DFT results

the reaction SiH2N(C(CH3)(NCH3))(CH3)* → Me-amd* + SiH2* on Ru(0001), Me-amd: N,N'-dimethylacetamidinate by rev-vdW-DF2 (remark: not checked against measurements) → reaction energy (each species adsorbed separately) -0.13 eV
SiH3SiH2* → SiH3* + SiH2* on Mo(111) by r²SCAN+rVV10//rev-vdW-DF2 (remark: not checked against measurements) → reaction energy (each species adsorbed separately) -2.25 eV
cyclo[CH(SiH3)CHCHCHCH](ad) → C5H5(ad) + SiH3(ad) on MoSi2(112) (tetragonal, Si-terminated, C5H5 = cyclopentadienyl) by rev-vdW-DF2 (remark: not checked against measurements; the surface itself rearranges) → reaction energy (each species adsorbed separately) -0.11 eV
the reaction CH2C(C)CH2* → CH2CC* + CH2* on Al-terminated Al3Ta(110) by r²SCAN+rVV10//rev-vdW-DF2 (remark: not checked against measurements) → reaction energy (each species adsorbed separately) 0.55 eV
SiH3SiH2SiH2* → SiH2SiH2* + SiH3* on Co/Si-terminated CoSi(100) by r²SCAN+rVV10//rev-vdW-DF2 (remark: not checked against measurements; an adsorbate has partly split; the slab's lower magnetic state isn't used) → reaction energy (each species adsorbed separately) 0.00 eV
TiHF(a) → TiH(a) + F(a) on TiN(100)-N/Ti by optB88-vdW//rev-vdW-DF2 (remark: this method puts whole depositions too far uphill) → reaction energy (each species adsorbed separately) 1.46 eV
OH-terminated amorphous SiO2 (4.1 OH nm⁻²), reaction [C2H3O2]* + Hf(OiPr)4 → OiPr* + [C2H3O2]Hf(OiPr)3 (Hf(OiPr)4 = tetraisopropoxohafnium) at a full inhibitor layer of acetic acid (bound by AcOH + OH* → C2H3O2* + H2O; 3.4 per nm²), less one molecule per cell,, lateral cell area: 1.45 nm² by HSE06-D3(BJ)//r²SCAN+rVV10 (remark: not checked against measurements; one patch of a glass that a learned potential made; the slab has a lower form) → reaction energy (from the separated reactants to the adsorbed products) -1.59 eV, reaction energy (from the separated reactants to the separated products) -0.29 eV
fluorinated beta-Ga2O3(010), 11.6 F/nm², ligand transfer F* + SiHCl(CH3)2 → Cl* + SiHF(CH3)2, which hands Cl to a top Ga atom (originally bonded to 3 F and 2 O), lateral cell area of 1.37 nm² by rev-vdW-DF2//r²SCAN+rVV10 (remark: not checked against measurements; the ligand ends on another atom; the surface is metastable, as it has a lower form) → reaction energy (from the separated reactants to the separated products) -0.69 eV
reaction SiCl* → Cl* + Si* on Si/Ti-terminated Ti5Si3(0001) by rev-vdW-DF2 (remark: not checked against measurements; the program warned about an electronic state) → reaction energy (each species adsorbed separately) -1.47 eV
surface reaction NH2_ads + O_ads → NH_ads + OH_ads on Si-terminated NbSi2(10-12) by rev-vdW-DF2 (remark: not checked against measurements; the surface itself rearranges) → reaction energy (each species adsorbed separately) 0.45 eV
hydroxylated monoclinic ZrO2(-111), with 4.5 bridging OH per nm², reaction Hf(MeCp)2Me(OMe) → Hf(MeCp)2(OMe)* + Me* (Hf(MeCp)2Me(OMe) = methoxo(methyl)bis(methylcyclopentadienyl)hafnium), 1.33 nm² cell by ωB97M-V//r²SCAN+rVV10 (remark: not checked against measurements) → reaction energy (from the separated reactants to the adsorbed products) -1.66 eV
CH3NHCH2CH2N(CH3)CH3(a) → CH3N(CH3)CH2CH2NCH3(a) + H(a) on NiSi(111)-Ni/Si by rev-vdW-DF2 (remark: not checked against measurements) → reaction energy (each species adsorbed separately) -0.67 eV